Simulation summary

Within MACE-MPA-0 (machine-learned potential), Nb2Pd [I4/mcm] (-2.4% biaxial strain in the (001) plane, other dimensions held) (remark: without LO-TO splitting) is found to have a highest phonon wavenumber at q = 0 (without LO–TO splitting) of 298 cm⁻¹. hexagonal HfTi₅N₆ [P-6m2] was studied in PET-MAD-S 1.6 (machine-learned potential) (remark: without LO-TO splitting), where its highest phonon wavenumber at q = 0 (without LO–TO splitting) equals 708 cm⁻¹.